When interstitial O at the Σ5 (310)[001] symmetric tilt grain boundary in θ-CuAl2 (one segregated atom for every 0.91 nm² of boundary) is calculated with r2SCAN (remark: not checked against measurements), the most negative segregation energy from an interstitial site in bulk CuAl$_{2}$ (negative if segregation is favoured) is -0.18 eV.